Calculations on the etch step (*O)2(*S)SiF + H(g) → (*O)2SiHF + *S• (H• breaking the Si-S back bond, from the Si side; S in place of one of the site's O neighbours) on α-cristobalite SiO2(101) with 4.9 single silanols per nm² (1.63 nm² cell) with HSE06-D3(BJ)//r²SCAN+rVV10 with a CCSD(T) cluster correction (remark: not checked against measurements) yield an adsorption energy E_ads before reaction (negative = exothermic) of -0.01 eV and a reaction energy from separated reactants to product of 0.31 eV.
Calculations on an O atom (bonded to 4 Zn; 3.71 Å from the defect) at interstitial H (charge -1; as a hydroxyl; nearest metals Zn at 2.2 Å, Zn at 2.2 Å, Zn at 2.6 Å, In at 2.7 Å and In at 2.9 Å) in amorphous In-Zn oxide (In:Zn = 1:2) with HSE06 on r²SCAN geometries (remark: such values missed their lab check; a learned potential made the glass; it may ionize in a larger cell; metals trap two of the electrons, and in HSE06 such forms are almost never as stable as charge +1) yield a NQCC C_Q for ¹⁷O of 1.89 MHz.
With binary-encounter-Bethe (BEB) theory on G0W0 levels//ωB97X-D3(BJ), we obtain for gaseous N(OH) (name: hydroxonitrogen) (remark: not checked against measurements) a total cross section for ionization by electron impact at 12 eV of 0.0652 Å², a total cross section for ionization by electron impact at 15 eV of 0.282 Å², a total cross section for ionization by electron impact at 20 eV of 0.897 Å², a total cross section for ionization by electron impact at 30 eV of 2.02 Å², a total cross section for ionization by electron impact at 50 eV of 3.17 Å² and a total cross section for ionization by electron impact at 70 eV of 3.58 Å².
Calculations on the Ti-F complex (substitutional Ti and off-center substitutional F on two Al sites) in Al (space group Fm-3m) (supercell size: 108 sites) with RPBE on rescaled r²SCAN geometries (remark: the same calculation in r2SCAN missed its lab check on indium's pairs in Cu and Ag; may include binding to the vacancy beside F; the interaction reaches far, so further shells and periodic images may matter; may not be converged with the k-mesh) yield a binding energy Eb in the most energetically favorable arrangement identified (positive values indicate attraction) of 0.087 eV.
With DFT (r2SCAN), we obtain for an O atom (bonded to 4 Zn at 1.91 to 2.01 Å) in a-GaZnO (Ga:Zn = 1:5) (quenched sample no. 5, free of defects) (remark: such values missed their lab check; a learned potential made the glass; the sign means little, as η is near 1) a NQCC C_Q for ¹⁷O of -1.14 MHz and an asymmetry parameter of the nuclear quadrupole interaction of 0.92.
Calculations on a Mo atom (bonded to 10 Mo at 2.58 to 3.23 Å and 1 Ti at 3.02 Å; bonded to the added Ti; in the electrode's outer plane) at Ti on Al's site (2.3 Å into the amorphous Al2O3 from the electrode's outer plane) in a stack of amorphous Al2O3 between Mo(110) electrodes with 6.2 more O per nm² with LAK ΔSCF on r²SCAN geometries (remark: atoms' shifts narrowly missed their lab check; one small model of the interface; the stack has a lower, rebuilt form; includes a wider rearrangement of the stack; atoms move off their sites) yield a Mo 3d core-level shift (CLS) referenced to the same atom in the defect-free cell of -0.19 eV.
With rev-vdW-DF2//r²SCAN+rVV10, we obtain for the reaction HF(g) → HF(surface, split or whole) on GaN(0001):F (3 F per 4 top Ga) + 1.9 HF nm⁻² (1.05 nm² supercell) (remark: not checked against measurements; a rebuilt layer, which a real surface needn't reach; the polar slab has an unscreened field) an average reaction energy from zero to this coverage of -1.41 eV and a mean ΔE_rxn from 1.0 nm⁻² up to this coverage of -1.77 eV.
Calculations on the Σ35 (513)[11-2] symmetric tilt grain boundary in fcc Cu (0 K tensile test normal to the GB at fixed cross section, bicrystal model with 40 sites, 4.4 Å smallest width and 12 Å GB spacing, plane waves up to 450 eV, elongation relative to the clean bicrystal, tension positive) with DFT-PBEsol yield a σnn(ε = 0%) of -0.2 GPa, a σnn(ε = 3%) of 5.4 GPa, a σnn(ε = 6%) of 10.0 GPa, a σnn(ε = 9%) of 13.5 GPa, a σnn(ε = 12%) of 16.0 GPa and a σnn(ε = 15%) of 17.5 GPa.
Calculations on a supported 5-atom Mn cluster on adsorbate-free C54-TiSi2(001) (lowest-energy isomer identified, without surface reaction) with RPBE (remark: the same calculation in r2SCAN+rVV10 missed its lab check; rests on an intact structure that is metastable against reacting with the surface; the thin slab distorts; the surface is metastable, as it has a lower form) yield a binding energy per atom relative to isolated adatoms (positive = bound) of 0.52 eV, an adatom detachment energy (one atom, final state an isolated adatom) of 0.60 eV, a mean adsorption energy per atom relative to free atoms (positive = exothermic) of 2.68 eV and an energy required to break up into separate 3- and 2-atom clusters on the surface of 0.21 eV.
With BEEF-vdW on rescaled rev-vdW-DF2 geometries, we obtain for the Al-terminated NiAl(100) slab with one Ag atom substituted for Al in its uppermost atomic plane (remark: the same calculation in rev-vdW-DF2 missed its lab check on pure metals; the clean slab may be magnetic) a formation energy of substitutional Ag on the Al site (referenced to the elemental solids) of 0.04 eV.
Calculations on substitutional hydrogen on an oxygen site (H_O) in amorphous SnO2 (averaged over sites) with hybrid DFT (HSE06) (remark: a learned potential made the glass; not checked against measurements; leaves out levels buried in the valence band, so may be too shallow; some of its traps are shallow in r2SCAN, and may ionise in a larger cell) yield an occupied Kohn–Sham defect level relative to the CBM, q = -1 of -0.64 eV.
With optB88-vdW//rev-vdW-DF2, we obtain for CH3CHOH adsorbed on the Ru(0001) surface precovered with 5.9 × 10^14 CH3/cm² (supercell area of 1.02 nm²) (remark: the same calculation in rev-vdW-DF2 missed its lab check on clean surfaces) a formation energy taking CH4(g), H2O(g) and H2(g) as reference states of 1.51 eV and a ΔE_ads relative to the clean surface (positive = weaker adsorption) of 0.26 eV.
Calculations on gaseous Rh(O2CH)2 (name: bis(formato)rhodium) with G0W0@ωB97X-D3(BJ)//ωB97X-D3(BJ) (remark: not checked against measurements) yield an ionization energy of occupied level 7, counted from the highest, degenerate levels grouped of 12.3 eV, an ionization energy of occupied level 8, counted from the highest, degenerate levels grouped of 12.6 eV, an ionization energy of occupied level 9, counted from the highest, degenerate levels grouped of 12.8 eV, an ionization energy of occupied level 10, counted from the highest, degenerate levels grouped of 13.4 eV, an ionization energy of occupied level 11, counted from the highest, degenerate levels grouped of 13.7 eV and an ionization energy of occupied level 12, counted from the highest, degenerate levels grouped of 15.9 eV.
Calculations on an O atom (neighbours In at 2.10 Å (which has 5 O), In at 2.12 Å (5 O), In at 2.30 Å (6 O), In at 2.31 Å (5 O); 2.43 Å from the defect) at an O vacancy (charge 0; the missing O was bonded to 4 In; nearest metals In at 1.9 Å, In at 2.3 Å, In at 2.5 Å, In at 2.7 Å and Zn at 3.1 Å) in a-InZnO (In:Zn = 5:1) with r²SCAN with half a core hole (remark: such values missed their lab check; a learned potential made the glass; it may ionize in a larger cell) yield an O K-edge NEXAFS onset shift referenced to the same atom without the defect of -0.40 eV and a centre-of-gravity shift of the O K-edge absorption spectrum with respect to the same atom in the defect-free cell of -0.47 eV.
With DD-PBE0 on HSE06 geometries, we obtain for vanadium on the Si site neighboring Cl on the C site in 4H-SiC (4H polytype, charge -1, spin 3/2, on the hexagonal site of C and the hexagonal site of Si, about Cs symmetry, nucleus: C with 3 Si at 1.83 to 1.84 Å and 1 V at 1.99 Å, 1.99 Å from the atom with the most spin, mean of 3 alike) a ¹³C Fermi contact term a of -8.20 MHz, a b(¹³C) (where A∥ = a + 2b) of -0.71 MHz and an atomic spin population (Voronoi partitioning) of 0.003 electrons.
With DFT (r2SCAN), we obtain for a freestanding 0.71 nm thick membrane with (111) surface orientation, made of Ag (space group Fm-3m) (3 layers of atoms, upper face decorated with ordered nitrogen adatoms (6.9 nm⁻²), J ∥ [1-21], T = 300 K) (remark: not checked against measurements; magnetic here, unlike the bulk, perhaps spuriously; the adsorbed layer is unstable against desorbing as molecules) a G_ball/W of 4.07 G₀/nm, a ballistic Landauer conductance per cross-sectional area G/A of 0.443 ×10¹⁵ S/m², an area-normalized ballistic conductance relative to bulk of 0.510, a conductivity normalised by its bulk value at the same constant τ of 0.263, a percentage of ballistic conductance from the spin channel that dominates transport of 61 % and a ballistic conductance normalised by that of the bare film for the same transport direction of 0.487.